| crystal | system | theory | remark | result |
|---|---|---|---|---|
| adsorbed CCCHCCO on Cu(111) | - | rev-vdW-DF2 | - | shortest bond from adsorbate C to surface Cu 1.94 Å; longest C-C bond length within the adsorbate 1.41 Å; C-H bond length within the adsorbate 1.10 Å; C-O bond length within the adsorbate 1.17 Å |
| hexafluoroacetylacetone (enol) adsorbed on bare Cu2O(111) | coverage 0.81 per nm², intact | r2SCAN+rVV10 | at best metastable, as a reacted form is lower in r2SCAN+rVV10 | shortest bond from adsorbate C to surface Cu 1.99 Å; shortest bond from adsorbate C to surface O 1.49 Å |